Computed values

DFT-PBEsol run on HfTiMo2N4 [#10] finished: volume = 10 Å³/atom